{"formula": "CdI2", "case": "sulfur incorporated on the iodine sublattice (SI) in a sheet, +1% in-plane biaxial strain, 4.17% S doping", "xc": "DFT (LDA)", "ionization energy [eV]": 6.49}
{"formula": "Hf2N2ClBr", "sg": "R3m", "case": "freestanding sheet, 2 layers thick", "xc": "r2SCAN+rVV10", "remark": "doubtful", "ionization energy [eV]": 6.39}
{"formula": "AuScO2 (10-10) surface", "sg": "P63/mmc", "case": "11.2 Å thick film", "xc": "WC", "ionization energy [eV]": 5.26}
{"formula": "InTe", "sg": "R3m", "case": "freestanding sheet, 2 layers thick", "xc": "PBE+D3(BJ)", "ionization energy [eV]": 5.04}
{"formula": "hexagonal CdTe (10-10) surface", "case": "15.9 Å thick film", "xc": "RPBE+D3", "ionization energy [eV]": 5.17, "experiment": "CdTe (phase not stated): ionisation energy = 5.78 eV (photothreshold)"}
{"formula": "CsI", "case": "(001) slab, with a thickness of about 8 Å", "xc": "DFT-PBEsol", "ionization energy [eV]": 5.48}
{"formula": "BiSbS3", "sg": "C2/m", "case": "freestanding sheet, 2 layers thick", "xc": "r2SCAN+rVV10", "ionization energy [eV]": 5.95}
{"formula": "LaSi2TaO8 (100) surface", "sg": "I-4m2", "case": "10.3 Å thick film", "xc": "PBE0@PBE", "ionization energy [eV]": 8.57}
{"formula": "HfVO4", "sg": "Pc", "case": "(010) surface, 4.9 Å film", "xc": "PW91", "ionization energy [eV]": 5.17}
{"formula": "In3As2Sb (100) surface", "sg": "Imm2", "case": "8.9 Å thick film", "xc": "DFT-PBE", "ionization energy [eV]": 4.79}
{"formula": "MgGeN2 (11-20) surface", "sg": "P3m1", "case": "8.1 Å thick film", "xc": "PBE+D3(BJ)", "ionization energy [eV]": 4.70}
{"formula": "ZrTiO4", "sg": "P2/c", "case": "(001) surface, 10.2 Å film", "xc": "DFT-PBE", "ionization energy [eV]": 5.88}